First-principles data

When a single Mo adatom on Cu(100) with 0.25 ML Ge substituted into the top layer is calculated with r2SCAN+rVV10 (remark: not checked against measurements; the adatom is metastable, as it's lower once it enters or rearranges the surface; the added element's arrangement is assumed), the adatom migration barrier for hopping in the most favorable direction is 0.478 eV and the exchange diffusion barrier with a surface atom is 0.447 eV.
When a single Ru adatom on W(110) under 3% of biaxial tension is calculated with PBEsol (remark: not checked against measurements), the adatom migration barrier for hopping in the most favorable direction is 0.862 eV.
We ran r2SCAN+rVV10 on a single W adatom on Mo(110) with 0.25 ML Al substituted into the top layer (remark: not checked against measurements; the added element's arrangement is assumed) and found that its adatom migration barrier for hopping in the most favorable direction is 1.571 eV.
We ran r2SCAN+rVV10 on a single Mo adatom on Ru(0001) with Co in a quarter of its top layer (remark: not checked against measurements; the added element's arrangement is assumed) and found that its adatom migration barrier for hopping in the most favorable direction is 0.689 eV.
We ran RPBE on a single Mo adatom on Ta(110) with 0.25 ML Mg substituted into the top layer (remark: not checked against measurements; the adatom is metastable, as it's lower once it enters or rearranges the surface; the added element's arrangement is assumed) and found that its adatom migration barrier for hopping in the most favorable direction is 1.654 eV and its exchange diffusion barrier with a surface atom is 0.767 eV.
When a single Ir adatom on one layer of pseudomorphic Pt on Ir(111) is calculated with PBEsol (remark: not checked against measurements; functionals disagree on its spin; the added element's arrangement is assumed), the adatom migration barrier for hopping in the most favorable direction is 0.276 eV.